Calculated properties

compound  symmetry  system  theory  remark  result
gas-phase reaction Zr(NMe2)4 + H2O → Zr(NMe2)3(OH) + HNMe2  -  -  transition-state theory on PBE0-D3(BJ)  not checked against measurements; the reactants first form a complex; the barrier from the reactants' complex may be much higher  log10 of the rate per molecule in s⁻¹ under 100 Pa of the co-reactant (200 °C) 5.2; log10 of the rate per molecule in s⁻¹ under 100 Pa of the co-reactant (300 °C) 4.7; log10 of the rate per molecule in s⁻¹ under 100 Pa of the co-reactant (400 °C) 4.4
amorphous ternary oxide containing indium and gallium in a mole ratio of 1 to 1  -  O atom (bonded to 2 In and 2 Ga; 3.11 Å from the defect) at an O vacancy holding two H (charge +2; as one H on metal and a hydroxyl; the missing O was bonded to 1 In and 2 Ga; nearest metals In at 2.0 Å, Ga at 2.2 Å, Ga at 2.2 Å, Ga at 3.2 Å and In at 3.3 Å)  HSE06 on r2SCAN geometries  such values missed their lab check; a learned potential made the glass; the structure isn't a minimum in HSE06  quadrupole coupling C_Q of ¹⁷O 4.11 MHz
polar orthorhombic (Pca21) Hf0.5Zr0.5O2 with Y on 6.25% of the cation sites and compensating vacancies on 1.56% of the O sites  -  cell and ions relaxed to zero stress, single Hf15Zr15Y2O63 SQS cell  DFT-PBEsol  not checked against measurements  Hill bulk modulus 208 GPa; Hill shear modulus 99 GPa
Zn(C2H3N4)(H2O)5⁺ (aq)  -  octahedral, singlet, ligand bound by 1 ring N; ligand, in any protonation state: 3-amino-1,2,4-triazole  B3LYP-D4/C-PCM with 12 explicit outer waters  -  mean bond length from Zn to the ligand's ring N 2.073 Å; mean bond length from Zn to water 2.179 Å; number of hydrogen bonds donated to the outer waters 9; number of hydrogen bonds accepted from the outer waters 7
MgO  Fm-3m  Li migration by the interstitial mechanism, path: the lowest for long-range travel, charge +1  DFT-PBEsol  not checked against measurements  lowest principal value of the saddle's elastic dipole less the ground state's orientation average (positive if it expands the crystal) -6.8 eV; middle principal value of the saddle's elastic dipole less the ground state's orientation average (positive if it expands the crystal) 6.5 eV; highest principal value of the saddle's elastic dipole less the ground state's orientation average (positive if it expands the crystal) 11.5 eV
abstraction ZrCl4(g) + H(g) → ZrCl3(g) + HCl(g)  -  -  transition-state theory with Eckart tunneling on CCSD(T)//ωB97X-D3(BJ)  not checked against measurements; its basis overbinds saddles with such heavy atoms, so the barrier is probably too low  log10 of the rate constant in cm³ molecule⁻¹ s⁻¹ (100 °C, high-pressure limit) -16.9; log10 of the rate constant in cm³ molecule⁻¹ s⁻¹ (200 °C, high-pressure limit) -15.4; log10 of the rate constant in cm³ molecule⁻¹ s⁻¹ (300 °C, high-pressure limit) -14.4; log10 of the rate constant in cm³ molecule⁻¹ s⁻¹ (400 °C, high-pressure limit) -13.7
PtCd  P4/mmm  (001) top surface, current along [100], single crystal with fully diffuse surfaces  r2SCAN + a Boltzmann size-effect model  not checked against measurements; its bulk resistivity comes from a calculation that missed its lab check  square-wire resistivity at 295 K (5 nm wide) 36.6 μΩ cm; square-wire resistivity at 295 K (10 nm wide) 20.9 μΩ cm; square-wire resistivity at 295 K (20 nm wide) 12.7 μΩ cm
non-crystalline In–Ga–Zn oxide with [In]:[Ga]:[Zn] = 2:1:1  -  O atom (neighbours Ga at 1.80 Å (which has 4 O), Zn at 1.91 Å (4 O), In at 2.19 Å (5 O); 2.47 Å from the defect) at interstitial H (charge -1; as H on metal; nearest metals In at 1.8 Å, Zn at 2.0 Å, In at 2.8 Å, In at 2.9 Å and Ga at 2.9 Å)  r2SCAN ΔSCF  not checked against measurements; a learned potential made the glass; usually not the lowest form at this charge; without the cell's charged background, about 0.2 eV higher per unit of positive charge  core-level O 1s binding-energy shift (relative to its element's mean in the defect-free film) -0.39 eV
HfO2 with the monoclinic P21/c structure and 6.25% cationic substitution by Ce  -  in-plane lattice fixed to the polar phase's (001) plane at 0% biaxial strain, most stable orientation of this phase, one Hf30Ce2O64 special quasirandom structure  r2SCAN+rVV10  not checked against measurements  shortest edge of the pseudocubic cell 5.046 Å; middle edge of the pseudocubic cell 5.252 Å; longest edge of the pseudocubic cell 5.268 Å
Pca2_1 ZrO2 (111) slab in vacuum (5 cation layers)  -  polar axis ∥ c, double-sided H2O adsorption at 3 per 46 Å² per face  PBEsol on r2SCAN+rVV10 geometries  not checked against measurements; sensitive to the arrangement of H  vacuum level at the polarization's positive face minus that at its negative face -1.57 eV
reaction ZrH3Cl(g) + e⁻ → ZrH3⁺(g) + Cl(g) + 2e⁻  -  -  ωB97M-V//ωB97X-D3(BJ)  not checked against measurements  thermochemical threshold energy at 0 K 12.68 eV
TiSi2  Fddd, No. 70  Cl hopping between interstitial positions, resting state: Cl_Si + kicked-out Si, ∥ [001] (fastest direction), cell setting a ≤ b ≤ c  PBEsol + harmonic transition-state theory on rescaled r2SCAN geometries and vibrations  not checked against measurements; most of the impurity would be trapped at vacancies, so a measured diffusivity would be lower  log10 of the diffusivity in m²/s (100 °C) -20.3; log10 of the diffusivity in m²/s (400 °C) -14.5; log10 of the diffusivity in m²/s (800 °C) -11.8; activation energy of diffusion (Arrhenius slope at 400 °C) 0.96 eV; log10 of the diffusion prefactor D0 in m²/s (400 °C) -7.3
gaseous SiH3(NHEt)  -  -  PBE0-D3(BJ)  -  Si-H distance (centre to ligand) 1.487 Å; Si-N distance (centre to ligand) 1.715 Å; intrinsic atomic orbital charge on the central Si 0.79 e; Bader charge on the central Si 2.83 e
Mo(NtBu)2(NMe2)2 adsorbed on bare RuO2(110)  -  molecular adsorption, coverage 0.85 nm⁻²  r2SCAN+rVV10  partly dissociated, with a bond stretched by over 18%; the slab's magnetism is unchecked; the slab's magnetism is probably much exaggerated; at best metastable, as a reacted form is lower in r2SCAN+rVV10  shortest bond from adsorbate Mo to surface O 2.03 Å; shortest bond from adsorbate N to surface Ru 2.16 Å; shortest bond from adsorbate N to surface O 1.44 Å; largest change in Mo-N bond length on adsorption 0.452 Å; largest change in C-N bond length on adsorption 0.058 Å; largest change in C-C bond length on adsorption 0.017 Å
CH3NC(CH2)NCH2* → CH3NCCH2* + CH2N* reaction on silicon-terminated MnP-type RhSi(011) (axes b < a < c)  -  -  optB88-vdW//rev-vdW-DF2  not checked against measurements  reaction energy (each species adsorbed separately) 0.01 eV
non-crystalline SiO2 with 4.1 surface OH per nm²  -  reaction O-H* + O-AlMe(OiPr)* → (O)2Al(OiPr)* + CH4 (later ligand exchange; following O-H* + AlMe2(OiPr) → O-AlMe(OiPr)* + CH4; the grafted Al is bonded to one O and one OH of the surface), periodic surface cell, 1.45 nm²  RPBE//r2SCAN+rVV10  not checked against measurements; one patch of a glass that a learned potential made  reaction energy (to the separated products) -0.34 eV; reaction energy (to the separated products, at the best site found) -0.32 eV
BuPO3H2 adsorbed on Si(100)-(2×1), with one OH and one H on each dimer, and every OH on the same side of the row  -  coverage 0.42 per nm², intact  HSE06-D3//r2SCAN+rVV10  not checked against measurements  adsorption energy (negative if bound) -1.26 eV
ZnO  -  Li-H pair (Li(Zn)–H(i)), charge state 0  DFT-r2SCAN  -  Bader charge of O (mean over 4 atoms 2.0 Å from the defect's centre) -1.31 e; Bader charge of Zn (mean over 6 atoms 3.2 Å from the defect's centre) 1.28 e; Bader charge of O (one atom 3.3 Å from the defect's centre) -1.30 e; Bader charge of Zn (mean over 3 atoms 3.4 Å from the defect's centre) 1.26 e
aqueous cleavage of the Si-F bond of SiF3-F by HO2⁻ (keeping its O-O bond)  -  with 3 extra explicit water molecules and 1 M etchant, via an associative route  r2SCAN-D4/SMD//B3LYP-D4  this method missed its lab check; no saddle was found, so a constrained structure stands in for it  Gibbs energy of the first transition state relative to the separated reactants (Si-O forms, 25 °C) 18.2 kJ/mol
first intermediate in the aqueous oxidation of the Ge-Si bond of GeHF2-SiH3 (a cluster model of SiGe) by HO2⁻  -  3 further explicit waters, etchant at 1 mol/L, multistep oxidation; at this point: adduct  B3LYP-D4/C-PCM  -  Ge-Si distance (bond to the leaving group) 2.391 Å; Ge-O distance (new bond) 1.880 Å; angle between the new bond and the bond to the leaving group 116 degrees
solid AlF3  R-3c  etch reaction AlF3(s) + 2 H2(g) → AlH2F(g) + 2 HF(g)  RPBE//r2SCAN+rVV10  only r2SCAN+rVV10 has a lab check's verdict  overall reaction energy per atom removed 4.90 eV
amorphous Al2O3 with 7.2 OH per nm²  -  C atom (bonded to H, C and N; one of 2 alike) of intact adsorbed 1,3-dimethylimidazol-2-ylidene, coverage 0.90 per nm²  r2SCAN ΔSCF on r2SCAN+rVV10 geometries  one small patch, and a learned potential made the glass; the surface is metastable, as it has a lower form  core-level C 1s binding energy (from the vacuum level of the adsorbate-free surface, calibrated to one measured line) 291.65 eV
gas-phase reaction CH3CCN(CH3)CH3 → CH3CCNCH3 + CH3  -  -  CCSD(T)//PBE0-D3(BJ)  -  reaction enthalpy at 298 K 275.1 kJ/mol
YPdZn  P-62m  r2SCAN structure  LAK  -  mean Fermi velocity 4.34 ×10⁵ m/s